Within PBEsol, Ta2MoMnRu2 (space group I4mm) is found to have a formation energy of -0.12 eV atom⁻¹.
VH4O2Cl2 (space group C2/m) was studied in rev-vdW-DF2+U (remark: not the ground state), where its max. atomic spin moment ms equals 2.715 Bohr magnetons.
Within HISS, the (101) face of TiRu3Al2 (space group P4/mmm) (film thickness 11.4 Å) (remark: doubtful: it includes the strain energy of another functional's geometry) is found to have a specific surface energy of 2.89 J/m².
Within r2SCAN, the (010) face of Fe5Si (space group Cmmm) (film thickness 5.9 Å) (remark: doubtful) is found to have a work function of 4.91 eV.
Within PET-OMAD-S (machine-learned potential), a neutral Zr vacancy in ZrPd5As (space group P4/mmm) (28-atom cell, from the pure elements) is found to have a defect formation enthalpy ΔHf of 3.82 eV.
Within HSE06, the point defect N_O in UOTe (space group P4/nmm) (sublattice concentration 1/8) is found to have a density of electronic states g(E) within roughly 0.4 eV on either side of the Fermi level of 0.210 states/eV per atom, a spin polarisation of the electronic states near the Fermi level of 3.68 %, a total spin magnetic moment of the cell of 16.19 Bohr magnetons and a max. atomic spin moment ms of 1.714 Bohr magnetons.
A (010)-cut slab of Ni5Al (around 11 Å thick, {110} surface in the parent cubic setting, substitutional Cu on the outermost Ni sites) was studied in HSE06, where its magnetic moment per atom equals 0.32 Bohr magnetons per atom.
Within SCAN, the point defect W_Ti in r-TiAl2 (sublattice concentration 1/8) (remark: doubtful: it includes the strain energy of another functional's geometry) is found to have a ΔE_sub of 1.44 eV.